o-HfO2 in Pca21, (Y_Hf–V_O) defect complex, charge 0, spin 1/2, on the O site with 3 Hf at a mean 2.10 Å, about C1 symmetry, nucleus: Hf with 6 O at 2.02 to 2.22 Å, 3.57 Å from the atom with the most spin by DD-PBE0 on HSE06 geometries (remark: hardly checked against measurements for such a metal; the electron may be partly the host's own; the orbital term is left out, and may be large; the isotropic part lacks core polarization) => isotropic ¹⁷⁷Hf hyperfine coupling a 68.5 MHz, axial ¹⁷⁷Hf hyperfine coupling b (A∥ = a + 2b) 9.17 MHz
amorphous ternary oxide containing gallium and zinc in a mole ratio of 1 to 2, O atom (bonded to 1 Ga and 3 Zn; 3.84 Å from the defect) at interstitial H (charge -1; as a hydroxyl; nearest metals Zn at 2.4 Å, Zn at 2.5 Å, Ga at 2.6 Å, Zn at 2.7 Å and Ga at 3.2 Å) by r2SCAN (remark: not checked against measurements; a learned potential made the glass; the structure isn't a minimum in HSE06; metals trap two of the electrons, and in HSE06 such forms are almost never as stable as charge +1; includes a lasting rearrangement of the glass; without the cell's charged background, about 0.2 eV higher per unit of positive charge; with the core hole its sign may differ) => initial-state O 1s binding-energy shift (relative to its element's mean in the defect-free film) 0.40 eV, initial-state O 1s binding-energy shift (relative to the same atom without the defect) 0.12 eV